Calculated properties

compound & case & theory & remark & Si 2p3/2 binding energy (referenced to the vacuum level of the adsorbate-free surface, calibrated to one measured line) [eV] & Si 2p3/2 relative binding energy (substrate line set to zero) [eV] \\
\hline
Cl-terminated Si$_{0.5}$Ge$_{0.5}$(100)-(2×1) (one Cl per dimer atom) & surface Si atom (bonded to Cl, Si and Ge, and to 2 F of the adsorbate; 1.7 Å below the adsorbate-free surface's top heavy atom) beside reacted XeF2 (split into Xe (with no bond to the surface), F (on Ge and Si) and F (on Si)), coverage 0.82 per nm² & HSE06 ΔSCF on r²SCAN+rVV10 geometries & its lab check passed, but had no case like this; one random arrangement of the alloy; other products may be lower & 107.81 & 2.37 \\